First-principles data

elementary step SiClI2* → SiClI* + I* at the Si/Ti-terminated (0001) surface of Ti5Si3
functional: RPBE//rev-vdW-DF2
remark: not checked against measurements; the program warned about an electronic state
reaction energy with each species adsorbed separately: -1.35 eV